HSE06+rVV10 on r2SCAN+rVV10 geometries run on one Pb atom on free-standing graphene with a six-atom hole (one ring) whose 6 rim atoms each carry one F (remark: not checked against measurements; a trap on the path costs more to leave) finished: ΔE‡ for passage through the sheet, relative to the landing site = 1.17 eV
HSE06 ΔSCF on r2SCAN geometries run on amorphous Ga-Zn oxide (Ga:Zn = 1:2), O atom (neighbours Zn at 1.95 Å (which has 4 O), Zn at 2.00 Å (4 O), Ga at 2.04 Å (4 O), Zn at 2.05 Å (4 O); 2.57 Å from the defect) at interstitial H (charge -1; as H on metal; nearest metals Ga at 1.7 Å, Zn at 1.7 Å, Ga at 2.6 Å, Zn at 2.9 Å and Zn at 3.3 Å) (remark: not checked against measurements; a learned potential made the glass; usually not the lowest form at this charge; without the cell's charged background, about 0.2 eV higher per unit of positive charge) finished: O 1s XPS binding energy shift vs. the mean over O atoms in the defect-free film = -0.02 eV
PBEsol run on O diffusion along the Σ3 (111)[1-10] symmetric tilt grain boundary in bcc Mo (remark: the same calculation in r2SCAN missed its lab check) finished: energy of substitutional O relative to the lowest-energy O configuration there = 0.81 eV, relative energy of interstitial O, referenced to the most stable O state there = 0.00 eV
PBE0-D3(BJ)//ωB97X-D3(BJ) run on encounter complex of InF3 and HN(CH3)2 in the gas-phase protolysis yielding In(N(CH3)2)F2 and HF, singlet (remark: not checked against measurements) finished: relative enthalpy at 298 K (vs. separated reactants) = -156.4 kJ mol⁻¹
r2SCAN+rVV10 run on (2×1)-reconstructed Si(100) surface with each dimer capped by one NH2 and one H and all NH2 on the same side of the row, band of the wag of NH2 bonded to Si (3 modes per cell) at the reacting site before the step N-H* + SiMe3(NMe2) → N-SiMe3* + HNMe2, 1.2 nm² cell finished: position of the band's lowest-lying mode in the harmonic approximation = 532 cm-1, harmonic wavenumber of the highest mode in the band = 547 cm-1
LC-ωPBE-D3(BJ)/SMD//B3LYP-D4 run on cleavage of the Si-C bond of Si(OH)3-CH2F by water in aqueous solution, with Si(OH)3-CH2F as a cluster model of a low-k film as made or after a plasma, 3 further explicit waters, in pure water, associative path (remark: this method missed its lab check; in ωB97M-V/SMD it lies below a neighboring minimum, so is no barrier from that side) finished: relative Gibbs free energy of TS1 (Si-O bond forming and 2 H transfers, 25 °C, separated reactants set to zero) = 82.1 kJ mol⁻¹
r2SCAN molecular dynamics run on pristine Al(110) after an uptake of 2.2 Br atoms nm⁻², recoil ejection of Br from the surface, kick along the outward normal to the Br atom, which has 1 Br-Al bond to the surface and is outermost, 0.90 nm² cell at 0 K, one trajectory after a recoil of 3.346 eV, the departing fragment being the kicked atoms with any ligands that hung on them, less any that have broken away finished: largest surface-ward force on the departing fragment = 2.08 eV/Å, vertical rise of the escaping fragment at the force maximum = 1.66 Å
ωB97M-V/SMD//B3LYP-D4 run on Si-Si bond breaking by HF in the presence of H3O⁺ in water for silicon modeled as a SiH2F-SiH3 cluster, 3 further explicit waters, etchant at 1 mol/L, its parts already together, associative path (remark: this method missed its lab check) finished: ΔE_el(separated reactants → reactant complex) = -18.8 kJ mol⁻¹, electronic energy of the first transition state (Si–F bond formation with hydrogen transfer) with respect to the isolated reactants = -19.4 kJ mol⁻¹, relative electronic energy of the adduct intermediate (separated reactants set to zero) = -22.1 kJ mol⁻¹, second-TS electronic energy referenced to the separated reactants, Si-Si breaks and H transfer = 48.9 kJ mol⁻¹, ΔE_elec of the product complex vs. separated reactants = -144.1 kJ mol⁻¹
ωB97M-V/SMD//B3LYP-D4 run on the fourth intermediate in the aqueous oxidation of the Ge-Si bond of Ge(OH)3-SiH3 (a cluster model of SiGe) by peracetic acid with HF, 3 further explicit waters, etchant at 1 mol/L, its parts already together, multistep oxidation; at this point: with the bond broken and nothing in its place finished: central Ge atomic charge (IAO) = 0.85 e, leaving-silicon IAO charge = 1.09 e
RPBE on r2SCAN geometries run on Ru2Al3 (I4/mmm, No. 139), dissolved Ta, rich limits set by the pure elements or spontaneous vacancies, ignoring other compounds (remark: the same calculation in r2SCAN missed its lab check; this route is in doubt) finished: Q (V_Ru mechanism, equilibrium, Ru-rich, from the most stable site) = 8.19 eV, equilibrium E_a for Al-vacancy-assisted diffusion from the ground-state site, Ru-rich = 3.05 eV, equilibrium E_a for Ru-vacancy-assisted diffusion from the ground-state site, Al-rich = 3.70 eV, Q (V_Al mechanism, equilibrium, Al-rich, from the most stable site) = 4.18 eV
PBEsol ΔSCF on r2SCAN+rVV10 geometries run on bare amorphous Al2O3, O atom (in C2H5O; bonded to C, and to Al of the surface; accepting an H bond from O) of reacted EtOH (split into C2H5O (on Al) and H (on O)), coverage 0.90 per nm² (remark: one small patch, and a learned potential made the glass; other products may be lower) finished: BE(O 1s) relative to E_vac of the surface prior to adsorption (single-line experimental calibration) = 537.18 eV, O 1s core-level shift with respect to the substrate line = 0.29 eV
ωB97M-V/SMD//B3LYP-D4 run on aqueous-phase scission of the tantalum–oxygen bond in TaO(OH)2-OTaO(OH)2 (a molecular model for Ta2O5) by H3PO4, 4 further explicit waters, etchant at 1 mol/L, a path on which the metal first binds the new group (remark: this method missed its lab check; the metal has fewer neighbors than in many solids, so may react far more easily than its film; the metal may hold too few waters; ωB97M-V's barriers on metals are below measured ones; forms with a further bridge, which can be much lower, were left out) finished: gas-phase electronic contribution to ΔG‡ at 25 °C = 68.3 kJ mol⁻¹, implicit solvation contribution to the free energy barrier at 25 °C = -8.6 kJ mol⁻¹, zero-point energy contribution to the Gibbs free energy of activation at 25 °C = 0.9 kJ mol⁻¹, thermal enthalpy correction to ΔG‡ (excluding ZPE) at 25 °C = -3.0 kJ mol⁻¹, entropic contribution (−TΔS‡) to the Gibbs free energy of activation at 25 °C = 5.5 kJ mol⁻¹
HSE06 run on m-HfO2, complex formed by Hf-site Y and Hf-site Sc (YHf–ScHf), charge -1, spin 1/2, about C1 symmetry, nucleus: O with 1 Sc at 2.15 Å and 2 Hf at 2.17 to 2.22 Å, with the most spin (remark: this charge is never the stable one) finished: isotropic ¹⁷O hyperfine constant A_iso = -44.5 MHz, ¹⁷O dipolar hyperfine coupling T (A∥ = a_iso + 2T) = -120 MHz, ¹⁷O NQCC = -14.2 MHz, EFG asymmetry parameter η = 0.10, N↑ − N↓ in the atom's Voronoi cell = 0.812 electrons, s-projected spin magnetization within the atom's PAW sphere = 0.011 electrons
ωB97M-V//ωB97X-D3(BJ) run on gaseous MoCl2(NCMe)2⁻, rearranged, anion of: bis(acetonitrile)dichloromolybdenum finished: spin multiplicity of the ground state = 2
LAK ΔSCF on r2SCAN geometries run on amorphous In-Ga-Zn-O (In:Ga:Zn = 2:3:1), Ga atom (neighbours O at 1.86, 1.90, 1.91 and 1.99 Å; H at 1.63 Å; nearest metal Ga at 3.00 Å; 1.63 Å from the defect) at an O vacancy with one H 2.9 Å away (charge -1; as H on metal; the missing O was bonded to 2 In and 2 Ga; the metals nearest to the vacant site are Zn at 0.9 Å, In at 2.2 Å, In at 2.4 Å, Ga at 2.6 Å and Zn at 3.4 Å) (remark: not checked against measurements; a learned potential made the glass; metals trap two of the electrons, and in HSE06 such forms are almost never as stable as charge +1; without the cell's charged background, about 0.2 eV higher per unit of positive charge) finished: Ga 2p XPS binding energy shift vs. the mean over Ga atoms in the defect-free film = -0.35 eV
TASK run on N on O's site near the interface of amorphous Al2O3 on amorphous InGaZn4O7, 0.3 Å into the amorphous Al2O3 from interface 1 (remark: one site in one model; shallow levels aren't counted; includes a wider rearrangement of the stack; a charge that is stable in HSE06 wasn't tried in r2SCAN) finished: thermodynamically stable charge state with E_F at the valence band maximum of amorphous InGaZn4O7 = 4 e, most stable charge state when E_F lies at the CBM of a-InGaZn4O7 = -1 e
RPBE-D3//r2SCAN+rVV10 run on hexafluoroacetylacetone (enol) adsorbed on bare wurtzite ZnO(10-10), coverage 0.75 per nm², reacted: split into C5HO2F6 (on Zn) and H (on O), 1 O-H bond opened (remark: not checked against measurements; other products may be lower) finished: reactive adsorption energy relative to the gas-phase molecule (negative = exothermic) = -2.23 eV
r2SCAN run on wurtzite AlN (P63mc), Ca on Al's site next to interstitial H, charge 0, Cs symmetry, local vibrational mode: the highest of 3, mainly a stretch of N-H finished: anharmonic fundamental frequency in the independent-mode approximation = 3216 cm-1, anharmonic wavenumber of the first overtone = 6270 cm-1, anharmonically corrected fundamental band position after H-to-D exchange = 2377 cm-1, anharmonic H/D frequency ratio = 1.353, relative anharmonic shift from the harmonic wavenumber = -4.6 %
RPBE//r2SCAN+rVV10 run on amorphous SiO2 surface with 4.1 OH groups per square nanometer, reaction O-H* + O-Sn(OMe)3* → (O)2Sn(OMe)2* + MeOH (later ligand exchange; following O-H* + Sn(OMe)4 → O-Sn(OMe)3* + MeOH; the grafted Sn is bonded to one O and one OH of the surface), 1.45 nm² cell (remark: not checked against measurements; one patch of a glass that a learned potential made) finished: reaction energy ΔE with the products at infinite separation = 0.21 eV, reaction energy, separated-product limit, at the best site found = 0.23 eV, surface reaction energy before desorption of the gaseous product = 0.09 eV, gaseous product desorption energy = 0.12 eV
PBEsol on r2SCAN geometries run on TiB2 (P6/mmm, No. 191), In diffusing by the vacancy mechanism, on Ti's site, paired with a vacancy of Ti, rich limits set by the pure elements or spontaneous vacancies, ignoring other compounds (remark: the same calculation in r2SCAN missed its lab check; may not be converged with the cell's size; diffusion in real samples may be far faster) finished: activation energy for diffusion including vacancy formation in the titanium-rich limit = 11.16 eV, activation energy for diffusion including vacancy formation in the boron-rich limit = 7.77 eV
HISS run on baddeleyite (ZrO2), Zr-site Y (YZr), net spin 1 μB at charge 0 and 0 μB at charge -1 (remark: the same atoms are lower as another defect; such values missed their lab check) finished: effective phonon energy ħΩ in charge state 0, along the 0/-1 configuration coordinate = 34 meV, lattice relaxation energy in charge state -1, starting from the relaxed structure of charge state 0 = 1.47 eV, Huang–Rhys S of the final charge state -1 after a vertical transition at the geometry of charge state 0 = 36, effective phonon energy ħΩ in charge state -1, along the 0/-1 configuration coordinate = 37 meV, free-to-bound emission linewidth at 0 K (electron capture in charge state 0) = 0.59 eV
r2SCAN run on Cd-doped AlSb (F-43m, 2.7×10²⁰ cm⁻³, 1.56% of Al sites substituted), periodic array of neutral dopants, at the undoped r2SCAN+rVV10 lattice (remark: not checked against measurements) finished: SOC-induced change in E_VBM − E_F (undoped host, rigid-band approximation, same hole concentration) = 0.101 eV
r2SCAN run on TaN (P-62m, No. 189), Ta-site Li (LiTa), the lowest of the inequivalent sites finished: QTAIM atomic charge q(Li) = 0.89 e, local magnetic moment on Li = 0 μB, V_rel = -2.8 Å^3, shortest lithium-nitrogen distance = 2.20 Å, shortest lithium-tantalum distance = 2.84 Å
r2SCAN run on HfZrO4 (Pc, No. 7), complex formed by a vacant O site and Hf-site Si (VO–SiHf), on the O site with 2 Hf + 2 Zr neighbours at a mean 2.19 Å, net spin 1 μB at charge +1 and 0 μB at charge 0, in a metastable form at charge 0 (remark: one charge is never the lowest (negative U); the host also self-traps holes; such values missed their lab check) finished: spectral width of the emission at T = 0 K (h⁺ capture, initial q = 0) = 0.48 eV